First-principles data

We ran PBEsol on Cu3Si (space group Pm-3m) and found that its calculated E_g is 0.00 eV.
When VTiC₂ (space group P6₃/mmc, #194) is calculated with r2SCAN, the elastic shear modulus is 155 GPa and the E-modulus is 392 GPa.
When CaLi₃B₆C₆ (space group P-31m, #162) is calculated with r2SCAN, the formation energy from the elements is -0.35 eV atom⁻¹.
We ran r2SCAN on LuBiCl6 (space group Amm2) and found that its density ρ is 4.90 g/cm³, its energy relative to competing phases is 41 meV/atom and its energy of cohesion is 3.62 eV atom⁻¹.
We ran HSE06 on Mg₅CuO₆ (space group C2/m, #12) and found that its phonon mean-free-path at a normalised accumulated thermal conductivity of 0.5 at 300 K (Peierls–Boltzmann equation, HSE06) is 51.9 nm, its Γ_4ph/Γ_total of heat-carrying modes (300 K, BTE, HSE06) is 7.2 % and its Δκ_L/κ_L from natural to isotopically pure composition (HSE06, 300 K) is 2.2 %.
When NiTiGe2O7 (space group P1) (temperature: 300) is calculated with Boltzmann equation in r2SCAN+U, the mean relative phonon linewidth at 300 K (BTE, r2SCAN+U) is 2.00 % and the proportion of κ_lat due to intermode phonon tunnelling at 300 K (Boltzmann transport, r²SCAN+U) is 7.00 %.
When Ga₃Co₃O₈ (space group R-3m, #166) is calculated with r2SCAN, the magnetic moment per atom is 0.00 μB per atom.
We ran r2SCAN+rVV10 on the (301) facet of PbSe₂ (space group I4/mcm, #140) and found that its WF is 5.08 eV.
When In₄S₃ (space group Pnnm, #58) is calculated with HSE06, the calculated minimum direct band gap is 1.13 eV.
We ran r2SCAN on Ru₂B₃ (space group P6₃/mmc, #194) and found that its bulk modulus K is 306 GPa.
We ran HSE06+D3 on GaSe (space group Pnnm, #58) and found that its calculated minimum direct band gap is 2.23 eV, its calculated E_g^SOC is 1.97 eV, its density ρ is 5.68 g/cm³ and its energy relative to competing phases is 87 meV/atom. In the lab, GaSe (hexagonal, P63/mmc) shows a density of 5.03 g/cm³. In the lab, GaSe (phase not stated) shows a smallest direct gap of 2.13 eV (single crystal, 10 K, direct, at zone centre, n=1 exciton energy plus binding energy, excitonic reflection spectrum) and a band gap of 2.1 eV (indirect).
We ran r2SCAN on MnIr8 (space group I4/mmm) and found that its volume is 14.1 Å3/atom.
We ran r2SCAN on AlBAs₂ (space group I-42d, #122) (temperature: 300) and found that its largest eigenvalue of κ_lat (r2SCAN, phonon BTE, T = 300 K) is 95.63 W m-1 K-1, its directionally averaged lattice thermal conductivity κ_l at 300 K for a monoisotopic composition (Peierls–Boltzmann equation, r2SCAN) is 91.45 W m-1 K-1, its Γ_4ph/Γ_total of heat-carrying phonons at 300 K (r2SCAN, BTE) is 6.6 %, its cutoff MFP giving half of the total lattice thermal conductivity at 300 K by the BTE with the r2SCAN meta-GGA is 501.6 nm, its a-axis lattice thermal conductivity at 300 K (r2SCAN, phonon BTE) is 95.63 W m-1 K-1 and its κ_L along b at 300 K (r2SCAN, phonon BTE) is 95.63 W m-1 K-1.
When Ta₃CaON₅ (space group P3₁, #144) is calculated with HSE06, of the electrons alone, at long wavelengths, the refraction index is 2.814 and the birefringence magnitude is 0.151.
We ran G₀W₀@r2SCAN on Pb2Al2O5 (space group Pbcn) (start: r²SCAN, carriers: holes) and found that its single-shot GW effective mass of holes in the lightest direction is 1.95 m_e, its maximum directional hole effective mass (G₀W₀) is 7.49 m_e, its assured hole density-of-states effective mass (G0W0) is 3.82 m_e, its N_v*K* (holes, G_0W_0) is 1.6 and its assured N_v*K* for holes from single-shot GW is 1.6.
When NiBe₂O₃ (space group P-4m2, #115) (temperature: 300) is calculated with HSE06, the largest principal value of the lattice thermal conductivity tensor at 300 K (HSE06, phonon BTE) is 151.57 W m-1 K-1, the isotopically pure mean κ_L at 300 K (HSE06, BTE) is 127.63 W m-1 K-1, the Γ_4ph/Γ_total of heat-carrying modes (300 K, BTE, HSE06) is 2.8 %, the phonon mean-free-path at a normalised accumulated thermal conductivity of 0.5 at 300 K (Peierls–Boltzmann equation, HSE06) is 81.7 nm, the BTE-calculated a-axis lattice thermal conductivity κ_L at T = 300 K at the HSE06 level is 151.57 W m-1 K-1 and the κ_lat along the b axis at 300 K from the phonon Boltzmann equation in HSE06 is 151.57 W m-1 K-1.